Calculations on HfSiC2 (No. 160) (+2.25% biaxial strain in the (0001) plane) with PBE yield a lowest optical phonon at the zone centre (negative if imaginary) of 141.0 cm⁻¹, a mean electronic relative permittivity of 11.47 and a long-wavelength refractive index (mean over directions) of 3.387. With LDA, we obtain for sodium hydride (No. 225) (+2% biaxial strain in the (001) plane, other dimensions held) a lowest optical phonon at the zone centre (negative if imaginary) of 495.4 cm⁻¹ and a mean electronic relative permittivity of 3.336. Calculations on TiNb2TaO8 (No. 6) with SevenNet-l3i5 (machine-learned potential) yield a shear modulus (Hill average) of 72.33 GPa, a Young's modulus (Hill average) of 192.4 GPa, a Poisson's ratio (Hill average) of 0.330, a longitudinal speed of sound in a polycrystal of 6.726 km/s, a transverse speed of sound in a polycrystal of 3.386 km/s and an elastic Debye temperature of 495.1 K. Calculations on Si6GeC5 (No. 157) (-1% biaxial strain in the (0001) plane) with HSE06@PBE yield a calculated band gap of 2.19 eV. Calculations on TeCr3O8 (No. 6) with PET-OMat-S (machine-learned potential) yield a lowest optical phonon at the zone centre (negative if imaginary) of -60.02 cm⁻¹. Calculations on MnRh2NiAl4 (No. 65) with RPBE yield a density of states within about 0.4 eV of the Fermi level of 0.446 states/eV per atom, a spin polarisation near the Fermi level of -26.65 % and a largest spin moment on one atom of 1.246 μB. Calculations on zirconium pentatelluride (No. 63) (+2% uniaxial strain along [100]) with PBE+D3(BJ) yield a longest distance from Te to its first shell of neighbours of 3.505 Å and a mean transverse strain of -0.376 %. Calculations on A15 niobium-germanium (-1% biaxial strain in the (110) plane) with PET-OMat-S (machine-learned potential) yield an energy relative to the unstrained cell of 2.797 meV/atom and a mean in-plane stress, positive in tension of -2.636 GPa.